DFT results

| crystal | space group | case | functional | remark | substitution energy E$_{sub}$ [eV] |
|---|---|---|---|---|---|
| WMoSe$_3$Te | P3m1, #156 | As$_\text{Te}$ center, substitution level 1/4 | SevenNet-0 (machine-learned potential) | doubtful: it includes the strain energy of another functional's geometry | 0.01 |
| NbMoSe$_4$ | P$\bar{6}$m2, #187 | Cl$_\text{Se}$ center (next to 3 Nb), substitution level 1/16 | PBEsol | doubtful: it includes the strain energy of another functional's geometry | -1.06 |
| NbMoAl$_{10}$ | R$\bar{3}$, #148 | Ga$_\text{Al}$ center (next to 9 Al and 3 Mo), substitution level 1/40 | PBE | - | 0.27 |
| Cs2Na2TeS | P4mm | As substituting for S, 1 in 4 | PBE+D3(BJ) | doubtful: it includes the strain energy of another functional's geometry | 2.91 |
| zinc-blende GaSb | F-43m | Sn substituting for Ga, 1 in 16 | PBE | doubtful | 0.80 |
| Sr2TiNbO6 | P4/mmm | Pb substituting for Ti, 1 in 4 | PBEsol | doubtful: the cell's symmetry or starting geometry may have kept it from a lower structure | 8.66 |
| VTaC$_2$ | R$\bar{3}$m, #166 | Ti$_\text{Ta}$ center, substitution level 1/7 | LDA | - | -0.82 |
| Mg2Zn3O5 | C2/m | F substituting for O (site 1 of 3), 1 in 15 | PBE | - | 0.55 |
| ilmenite-type lithium niobate | - | Na$_\text{Li}$ center, substitution level 1/8 | PBEsol | doubtful: it includes the strain energy of another functional's geometry | 0.48 |
| ZrSiC2 | P3m1 | Ta substituting for Zr (site 1 of 2), 1 in 8 | MACE-MPA-0 (machine-learned potential) | - | -1.05 |
| WSSe | P-3m1 | As substituting for S, 1 in 8 | PBE+D3(BJ) | - | 2.06 |
| Pt$_2$Al$_3$ | P$\bar{3}$m1, #164 | Ga$_\text{Al}$ center (11-fold site), substitution level 1/18 | r2SCAN | - | 0.72 |
| GeSi5N8 | I-4 | Ga substituting for Si (site 1 of 2), 1 in 10 | PBEsol | - | 2.77 |
| PbSnSSe | Pmm2, #25 | Cl$_\text{Se}$ center, substitution level 1/8 | PET-OMat-S (machine-learned potential) | - | -0.54 |
| Sr$_2$SeS | P4/mmm, #123 | Sb$_\text{Se}$ center, substitution level 1/8 | BLYP | doubtful: it includes the strain energy of another functional's geometry | 3.80 |
| Al$_2$PAs | R3m, #160 | Pb$_\text{Al}$ center (next to 3 As and 1 P), biaxially strained by +0.5% in the (0001) plane ({111} in cubic notation), substituted fraction 1/14 | MS2 | doubtful: it includes the strain energy of another functional's geometry | 2.85 |
| A15 Zr$_3$Au | - | Ni$_\text{Au}$ center, substitution level 1/8 | PBEsol | - | 1.36 |
| MgAg | P4/mmm | Pt substituting for Ag, under +1.5% of biaxial strain in the (001) plane, 1 in 16 | optB88-vdW | doubtful: it includes the strain energy of another functional's geometry | -1.23 |
| WTaTe$_4$ | P$\bar{6}$m2, #187 | substitutional vanadium on the tantalum site, substitution level 1/4 | MACE-MPA-0 (machine-learned potential) | doubtful: it includes the strain energy of another functional's geometry | 0.36 |
| Li2TiF6 | P42/mnm | Fe substituting for Ti, 1 in 4 | r2SCAN | doubtful | 7.55 |
| CdZnS$_2$ | R3m, #160 | Ga$_\text{Zn}$ center (site 2 of 2), substitution level 1/8 | PBEsol | doubtful | 1.21 |
| Ti$_8$N$_5$ | P$\bar{4}$m2, #115 | O$_\text{N}$ center (site 2 of 4), substitution level 1/10 | r2SCAN | - | -1.53 |
| TiAgZn$_3$P$_4$ | P$\bar{4}$3m, #215 | Te$_\text{P}$ center, substitution level 1/16 | PET-OMat-S (machine-learned potential) | - | -0.86 |
| Al4P3As | Amm2 | Pb substituting for Al (next to 1 As and 3 P), 1 in 16 | MACE-MPA-0+D3(BJ) (machine-learned potential) | - | 2.23 |
| Si$_7$C | P$\bar{1}$, #2 | B$_\text{C}$ center, substitution level 1/4 | PET-OMAD-S (machine-learned potential) | - | -0.80 |
| hP12-WB2 | P63/mmc | P substituting for B (site 1 of 3), 1 in 32 | PBEsol | - | 1.35 |
| HfTiSn$_2$S$_8$ | P1, #1 | Bi$_\text{Sn}$ center (site 2 of 2), substitution level 1/4 | MACE-MPA-0 (machine-learned potential) | doubtful: it includes the strain energy of another functional's geometry | 0.87 |
| rock-salt zirconium carbide | - | P$_\text{C}$ center, substitution level 1/16 | LDA | doubtful: it includes the strain energy of another functional's geometry | -0.09 |
| CdBeSeTe | P3m1, #156 | Sb$_\text{Te}$ center, substitution level 1/9 | LDA | doubtful: it includes the strain energy of another functional's geometry | 1.68 |
| TaNb$_2$CN$_2$ | P$\bar{6}$m2, #187 | substitutional vanadium on the niobium site, substitution level 1/8 | SevenNet-l3i5 (machine-learned potential) | - | 0.65 |
| GeSi3C3Sn | P3m1 | In substituting for Si (next to 3 C), 1 in 12 | PBE | doubtful: it includes the strain energy of another functional's geometry | -0.09 |
| TiMoSi | Ima2 | Ge substituting for Si, 1 in 8 | r2SCAN+D3(BJ)-ATM | doubtful: it includes the strain energy of another functional's geometry | 0.75 |